With r²SCAN, we obtain for Pd12AlBi3 (P4/mmm) an optical reflectivity R at 450 nm of 65 %, an optical reflectivity R at 550 nm of 66 %, an optical reflectivity R at 633 nm of 65 % and an optical reflectivity R at 650 nm of 65 %. With r²SCAN, we obtain for CaSn5 (P6/mmm) an optical reflectivity R at 450 nm of 78 %, an optical reflectivity R at 550 nm of 80 %, an optical reflectivity R at 633 nm of 80 % and an optical reflectivity R at 650 nm of 80 %. Calculations on Ca2MgIn2 (C2/m) with r²SCAN yield an optical reflectivity R at 450 nm of 49 %, an optical reflectivity R at 550 nm of 62 %, an optical reflectivity R at 633 nm of 65 % and an optical reflectivity R at 650 nm of 65 %. With r²SCAN, we obtain for RhPdCuSb (F-43m) an optical reflectivity R at 450 nm of 35 %, an optical reflectivity R at 550 nm of 43 %, an optical reflectivity R at 633 nm of 51 % and an optical reflectivity R at 650 nm of 50 %. Calculations on Hf8Co2Pt (C2/m) with r²SCAN yield an optical reflectivity R at 450 nm of 51 %, an optical reflectivity R at 550 nm of 51 %, an optical reflectivity R at 633 nm of 54 % and an optical reflectivity R at 650 nm of 54 %. With r²SCAN, we obtain for NbPdGe (Pnma) an optical reflectivity R at 450 nm of 48 %, an optical reflectivity R at 550 nm of 54 %, an optical reflectivity R at 633 nm of 53 % and an optical reflectivity R at 650 nm of 52 %. Calculations on Sc5Sn3Se (P6_3/mcm) with r²SCAN yield an optical reflectivity R at 450 nm of 45 %, an optical reflectivity R at 550 nm of 49 %, an optical reflectivity R at 633 nm of 50 % and an optical reflectivity R at 650 nm of 50 %. With r²SCAN, we obtain for Ta4W3Mo (Pmmm) an optical reflectivity R at 450 nm of 49 %, an optical reflectivity R at 550 nm of 48 %, an optical reflectivity R at 633 nm of 54 % and an optical reflectivity R at 650 nm of 56 %. Calculations on FeRh2 (P-3m1) with r²SCAN yield an optical reflectivity R at 450 nm of 73 %, an optical reflectivity R at 550 nm of 70 %, an optical reflectivity R at 633 nm of 73 % and an optical reflectivity R at 650 nm of 73 %. With r²SCAN, we obtain for CaScZn2 (P4/mmm) an optical reflectivity R at 450 nm of 48 %, an optical reflectivity R at 550 nm of 48 %, an optical reflectivity R at 633 nm of 49 % and an optical reflectivity R at 650 nm of 51 %. With r²SCAN, we obtain for CuZn5 (Pmma) an optical reflectivity R at 450 nm of 73 %, an optical reflectivity R at 550 nm of 71 %, an optical reflectivity R at 633 nm of 67 % and an optical reflectivity R at 650 nm of 66 %. With r²SCAN, we obtain for SrZn2In2 (I4/mmm) an optical reflectivity R at 450 nm of 56 %, an optical reflectivity R at 550 nm of 58 %, an optical reflectivity R at 633 nm of 56 % and an optical reflectivity R at 650 nm of 55 %. With r²SCAN, we obtain for CaCu2GaSi (Imm2) an optical reflectivity R at 450 nm of 52 %, an optical reflectivity R at 550 nm of 52 %, an optical reflectivity R at 633 nm of 48 % and an optical reflectivity R at 650 nm of 49 %. Calculations on La2PtAg (P2_1/m) with r²SCAN yield an optical reflectivity R at 450 nm of 41 %, an optical reflectivity R at 550 nm of 46 %, an optical reflectivity R at 633 nm of 54 % and an optical reflectivity R at 650 nm of 55 %. Calculations on Mg2Zn15Al2 (R-3m) with r²SCAN yield an optical reflectivity R at 450 nm of 81 %, an optical reflectivity R at 550 nm of 80 %, an optical reflectivity R at 633 nm of 78 % and an optical reflectivity R at 650 nm of 78 %. Calculations on LaCu8Al4 (I4/mmm) with r²SCAN yield an optical reflectivity R at 450 nm of 57 %, an optical reflectivity R at 550 nm of 56 %, an optical reflectivity R at 633 nm of 62 % and an optical reflectivity R at 650 nm of 64 %.